DFT results

According to r²SCAN, L21 Ni2ZnGe has a lattice constant a of 5.736 Å.